First-principles data

Ag2 Pd1 in C2/m, monoclinic was studied in r2SCAN, harmonic, where its lowest Γ-point optical phonon frequency (r2SCAN, negative if imaginary) equals 78 cm-1, its ω_max(Γ) (r2SCAN, no LO-TO splitting) equals 189 cm-1, its min. cell-doubling phonon freq. (r2SCAN, imaginary as negative) equals 44 cm-1, its softest unstable phonon frequency calculated with the r2SCAN functional (negative, or 0 if there is none) equals 0 cm-1, its upper limit of the r2SCAN phonon spectrum equals 189 cm-1 and its r²SCAN mean phonon frequency equals 122 cm-1.

Within r2SCAN, harmonic, Ti3O4 in I4/mmm is found to have a lowest Γ-point optical phonon frequency (r2SCAN, negative if imaginary) of 106 cm-1, an ω_max(Γ) (r2SCAN, no LO-TO splitting) of 531 cm-1, a min. cell-doubling phonon freq. (r2SCAN, imaginary as negative) of 94 cm-1, a softest unstable phonon frequency calculated with the r2SCAN functional (negative, or 0 if there is none) of 0 cm-1, an upper limit of the r2SCAN phonon spectrum of 570 cm-1 and a r²SCAN mean phonon frequency of 370 cm-1.

Within r2SCAN+rVV10, harmonic, Hg1 K2 Te1 in P4/mmm, tetragonal is found to have a lowest Γ-point optical phonon frequency (r2SCAN, negative if imaginary) of 8 cm-1, an ω_max(Γ) (r2SCAN, no LO-TO splitting) of 146 cm-1, a min. cell-doubling phonon freq. (r2SCAN, imaginary as negative) of -13 cm-1, a softest unstable phonon frequency calculated with the r2SCAN functional (negative, or 0 if there is none) of -13 cm-1 and an upper limit of the r2SCAN phonon spectrum of 151 cm-1.

Si1 Ti2 in I4/mcm, tetragonal was studied in r2SCAN, harmonic, where its lowest Γ-point optical phonon frequency (r2SCAN, negative if imaginary) equals 167 cm-1, its ω_max(Γ) (r2SCAN, no LO-TO splitting) equals 453 cm-1, its min. cell-doubling phonon freq. (r2SCAN, imaginary as negative) equals 118 cm-1, its softest unstable phonon frequency calculated with the r2SCAN functional (negative, or 0 if there is none) equals 0 cm-1, its upper limit of the r2SCAN phonon spectrum equals 453 cm-1 and its r²SCAN mean phonon frequency equals 269 cm-1.

Ca1 Ge2 Ru2 in I4/mmm, tetragonal was studied in r2SCAN, harmonic, where its lowest Γ-point optical phonon frequency (r2SCAN, negative if imaginary) equals 130 cm-1, its ω_max(Γ) (r2SCAN, no LO-TO splitting) equals 284 cm-1, its min. cell-doubling phonon freq. (r2SCAN, imaginary as negative) equals 66 cm-1, its softest unstable phonon frequency calculated with the r2SCAN functional (negative, or 0 if there is none) equals 0 cm-1, its upper limit of the r2SCAN phonon spectrum equals 285 cm-1 and its r²SCAN mean phonon frequency equals 184 cm-1.

Within r2SCAN+rVV10, harmonic, Hf1 Te1 in P4/nmm, tetragonal is found to have a lowest Γ-point optical phonon frequency (r2SCAN, negative if imaginary) of 66 cm-1, an ω_max(Γ) (r2SCAN, no LO-TO splitting) of 154 cm-1, a min. cell-doubling phonon freq. (r2SCAN, imaginary as negative) of 28 cm-1, a softest unstable phonon frequency calculated with the r2SCAN functional (negative, or 0 if there is none) of 0 cm-1, an upper limit of the r2SCAN phonon spectrum of 176 cm-1 and a r²SCAN mean phonon frequency of 118 cm-1.

Within r2SCAN, harmonic, Hf5 Si3 in P63/mcm, hexagonal is found to have a lowest Γ-point optical phonon frequency (r2SCAN, negative if imaginary) of 79 cm-1, an ω_max(Γ) (r2SCAN, no LO-TO splitting) of 376 cm-1, a min. cell-doubling phonon freq. (r2SCAN, imaginary as negative) of 57 cm-1, a softest unstable phonon frequency calculated with the r2SCAN functional (negative, or 0 if there is none) of 0 cm-1, an upper limit of the r2SCAN phonon spectrum of 378 cm-1 and a r²SCAN mean phonon frequency of 194 cm-1.

Ag2 S1 in Cmcm, orthorhombic was studied in r2SCAN, harmonic (remark: relaxed again to a c axis 8% shorter than its try's), where its lowest Γ-point optical phonon frequency (r2SCAN, negative if imaginary) equals 33 cm-1, its ω_max(Γ) (r2SCAN, no LO-TO splitting) equals 287 cm-1, its min. cell-doubling phonon freq. (r2SCAN, imaginary as negative) equals 21 cm-1, its softest unstable phonon frequency calculated with the r2SCAN functional (negative, or 0 if there is none) equals 0 cm-1, its upper limit of the r2SCAN phonon spectrum equals 310 cm-1 and its r²SCAN mean phonon frequency equals 124 cm-1.

Within r2SCAN+rVV10, harmonic, Ca1 Ge2 Pt1 Te6 in R-3m, rhombohedral is found to have a lowest Γ-point optical phonon frequency (r2SCAN, negative if imaginary) of 22 cm-1, an ω_max(Γ) (r2SCAN, no LO-TO splitting) of 204 cm-1, a min. cell-doubling phonon freq. (r2SCAN, imaginary as negative) of 13 cm-1, a softest unstable phonon frequency calculated with the r2SCAN functional (negative, or 0 if there is none) of 0 cm-1, an upper limit of the r2SCAN phonon spectrum of 206 cm-1 and a r²SCAN mean phonon frequency of 110 cm-1.

Within r2SCAN, harmonic, SrLa3Cr2Ru2O12 in P1 is found to have a lowest Γ-point optical phonon frequency (r2SCAN, negative if imaginary) of 74 cm-1, an ω_max(Γ) (r2SCAN, no LO-TO splitting) of 688 cm-1, a min. cell-doubling phonon freq. (r2SCAN, imaginary as negative) of -55 cm-1, a softest unstable phonon frequency calculated with the r2SCAN functional (negative, or 0 if there is none) of -55 cm-1 and an upper limit of the r2SCAN phonon spectrum of 689 cm-1.

As1 B7 O12 in P21/c, monoclinic was studied in r2SCAN, harmonic, where its lowest Γ-point optical phonon frequency (r2SCAN, negative if imaginary) equals 27 cm-1, its ω_max(Γ) (r2SCAN, no LO-TO splitting) equals 1560 cm-1, its min. cell-doubling phonon freq. (r2SCAN, imaginary as negative) equals 13 cm-1, its softest unstable phonon frequency calculated with the r2SCAN functional (negative, or 0 if there is none) equals 0 cm-1, its upper limit of the r2SCAN phonon spectrum equals 1560 cm-1 and its r²SCAN mean phonon frequency equals 671 cm-1.

Within r2SCAN+rVV10, harmonic, KBaPdTaO6 in F-43m is found to have a lowest Γ-point optical phonon frequency (r2SCAN, negative if imaginary) of 145 cm-1, an ω_max(Γ) (r2SCAN, no LO-TO splitting) of 828 cm-1, a min. cell-doubling phonon freq. (r2SCAN, imaginary as negative) of 97 cm-1, a softest unstable phonon frequency calculated with the r2SCAN functional (negative, or 0 if there is none) of 0 cm-1, an upper limit of the r2SCAN phonon spectrum of 835 cm-1 and a r²SCAN mean phonon frequency of 325 cm-1.

Within r2SCAN+rVV10, harmonic, ordered Hg0.5Cd0.5Te0.5Se0.5 in R3m, rhombohedral is found to have a lowest Γ-point optical phonon frequency (r2SCAN, negative if imaginary) of 22 cm-1, an ω_max(Γ) (r2SCAN, no LO-TO splitting) of 162 cm-1, a min. cell-doubling phonon freq. (r2SCAN, imaginary as negative) of 9 cm-1, a softest unstable phonon frequency calculated with the r2SCAN functional (negative, or 0 if there is none) of 0 cm-1, an upper limit of the r2SCAN phonon spectrum of 175 cm-1 and a r²SCAN mean phonon frequency of 101 cm-1.

La3MoN5 in I4/mcm was studied in r2SCAN, harmonic, where its lowest Γ-point optical phonon frequency (r2SCAN, negative if imaginary) equals -115 cm-1, its ω_max(Γ) (r2SCAN, no LO-TO splitting) equals 908 cm-1, its min. cell-doubling phonon freq. (r2SCAN, imaginary as negative) equals -149 cm-1, its softest unstable phonon frequency calculated with the r2SCAN functional (negative, or 0 if there is none) equals -149 cm-1 and its upper limit of the r2SCAN phonon spectrum equals 915 cm-1.

B2O3 in Ia-3 was studied in r2SCAN, harmonic, where its lowest Γ-point optical phonon frequency (r2SCAN, negative if imaginary) equals -87 cm-1, its ω_max(Γ) (r2SCAN, no LO-TO splitting) equals 1523 cm-1, its min. cell-doubling phonon freq. (r2SCAN, imaginary as negative) equals -71 cm-1, its softest unstable phonon frequency calculated with the r2SCAN functional (negative, or 0 if there is none) equals -87 cm-1 and its upper limit of the r2SCAN phonon spectrum equals 1608 cm-1.

B2 Ir3 Tb1 in P6/mmm, hexagonal was studied in r2SCAN, harmonic, where its lowest Γ-point optical phonon frequency (r2SCAN, negative if imaginary) equals 58 cm-1, its ω_max(Γ) (r2SCAN, no LO-TO splitting) equals 637 cm-1, its min. cell-doubling phonon freq. (r2SCAN, imaginary as negative) equals 41 cm-1, its softest unstable phonon frequency calculated with the r2SCAN functional (negative, or 0 if there is none) equals 0 cm-1, its upper limit of the r2SCAN phonon spectrum equals 725 cm-1 and its r²SCAN mean phonon frequency equals 235 cm-1.

Within r2SCAN, harmonic, Au1 Hg1 Mn1 in I4mm, tetragonal is found to have a lowest Γ-point optical phonon frequency (r2SCAN, negative if imaginary) of 87 cm-1, an ω_max(Γ) (r2SCAN, no LO-TO splitting) of 157 cm-1, a min. cell-doubling phonon freq. (r2SCAN, imaginary as negative) of 11 cm-1, a softest unstable phonon frequency calculated with the r2SCAN functional (negative, or 0 if there is none) of 0 cm-1, an upper limit of the r2SCAN phonon spectrum of 177 cm-1 and a r²SCAN mean phonon frequency of 98 cm-1.

N6 Ta1 Y5 in C2/m, monoclinic was studied in r2SCAN, harmonic, where its lowest Γ-point optical phonon frequency (r2SCAN, negative if imaginary) equals 114 cm-1, its ω_max(Γ) (r2SCAN, no LO-TO splitting) equals 574 cm-1, its min. cell-doubling phonon freq. (r2SCAN, imaginary as negative) equals 81 cm-1, its softest unstable phonon frequency calculated with the r2SCAN functional (negative, or 0 if there is none) equals 0 cm-1, its upper limit of the r2SCAN phonon spectrum equals 574 cm-1 and its r²SCAN mean phonon frequency equals 308 cm-1.

Zr6Cu3P8 in Pm was studied in r2SCAN, harmonic, where its lowest Γ-point optical phonon frequency (r2SCAN, negative if imaginary) equals 74 cm-1, its ω_max(Γ) (r2SCAN, no LO-TO splitting) equals 387 cm-1, its min. cell-doubling phonon freq. (r2SCAN, imaginary as negative) equals 37 cm-1, its softest unstable phonon frequency calculated with the r2SCAN functional (negative, or 0 if there is none) equals 0 cm-1, its upper limit of the r2SCAN phonon spectrum equals 388 cm-1 and its r²SCAN mean phonon frequency equals 222 cm-1.

Within r2SCAN, harmonic, Ir1 Sn1 Ta1 in P42/mmc, tetragonal is found to have a lowest Γ-point optical phonon frequency (r2SCAN, negative if imaginary) of 23 cm-1, an ω_max(Γ) (r2SCAN, no LO-TO splitting) of 232 cm-1, a min. cell-doubling phonon freq. (r2SCAN, imaginary as negative) of 11 cm-1, a softest unstable phonon frequency calculated with the r2SCAN functional (negative, or 0 if there is none) of 0 cm-1, an upper limit of the r2SCAN phonon spectrum of 232 cm-1 and a r²SCAN mean phonon frequency of 153 cm-1.

Within r2SCAN, harmonic, ZnGa26N27 in F-43m (element: N) is found to have a lowest Γ-point optical phonon frequency (r2SCAN, negative if imaginary) of 122 cm-1, an ω_max(Γ) (r2SCAN, no LO-TO splitting) of 702 cm-1, a min. cell-doubling phonon freq. (r2SCAN, imaginary as negative) of 74 cm-1, a softest unstable phonon frequency calculated with the r2SCAN functional (negative, or 0 if there is none) of 0 cm-1, an upper limit of the r2SCAN phonon spectrum of 706 cm-1 and a r²SCAN mean phonon frequency of 415 cm-1.

N7 Ti5 in P4/mmm, tetragonal was studied in r2SCAN, harmonic, where its lowest Γ-point optical phonon frequency (r2SCAN, negative if imaginary) equals 99 cm-1, its ω_max(Γ) (r2SCAN, no LO-TO splitting) equals 2100 cm-1, its min. cell-doubling phonon freq. (r2SCAN, imaginary as negative) equals 30 cm-1, its softest unstable phonon frequency calculated with the r2SCAN functional (negative, or 0 if there is none) equals 0 cm-1, its upper limit of the r2SCAN phonon spectrum equals 2102 cm-1 and its r²SCAN mean phonon frequency equals 419 cm-1.

Ca2LaSbO6 in P21/c was studied in r2SCAN, harmonic, where its lowest Γ-point optical phonon frequency (r2SCAN, negative if imaginary) equals 50 cm-1, its ω_max(Γ) (r2SCAN, no LO-TO splitting) equals 693 cm-1, its min. cell-doubling phonon freq. (r2SCAN, imaginary as negative) equals -67 cm-1, its softest unstable phonon frequency calculated with the r2SCAN functional (negative, or 0 if there is none) equals -67 cm-1 and its upper limit of the r2SCAN phonon spectrum equals 704 cm-1.

O3 Rb1 Ta1 in Pm-3m, cubic was studied in r2SCAN, harmonic, where its lowest Γ-point optical phonon frequency (r2SCAN, negative if imaginary) equals -134 cm-1, its ω_max(Γ) (r2SCAN, no LO-TO splitting) equals 487 cm-1, its min. cell-doubling phonon freq. (r2SCAN, imaginary as negative) equals -79 cm-1, its softest unstable phonon frequency calculated with the r2SCAN functional (negative, or 0 if there is none) equals -134 cm-1 and its upper limit of the r2SCAN phonon spectrum equals 876 cm-1.